## In3 Ni2 (P3̄m1, no. 164), (101̄0) facet, 11.3 Å film
PBEsol results
average nearest-neighbour interatomic distance: 2.570 Å
height difference between the highest and lowest nuclei in the film: 10.16 Å
minimum nearest-neighbour distance: 2.468 Å